AlN(0001) with 4.0 × 10¹⁴ HCl/cm² adsorbed on an initial termination of 75% Al–OH and 25% Al–H2O, 1.00 nm² surface cell; r2SCAN+rVV10 (remark: a rebuilt layer, which a real surface needn't reach; from a provisional projection; the polar slab has an unscreened field; the starting surface has a lower form); bond-averaged Cl-Al ICOHP for added Cl atoms with Al coordination number 1: -6.73 eV; mean Cl-Al bond order (ICOBI) for added Cl bonded to 1 Al: 0.78
chlorine-modified amorphous Al2O3 (bare starting surface, 5.4 substitutions/nm², each replacing one O with 2 Cl), 1.11 nm² surface cell; r2SCAN+rVV10 (remark: a rebuilt layer, which a real surface needn't reach; from a provisional projection; one patch of a glass that a learned potential made); bond-averaged Cl-Al ICOHP for added Cl atoms with Al coordination number 2: -4.65 eV; mean Cl-Al bond order (ICOBI) for added Cl bonded to 2 Al: 0.54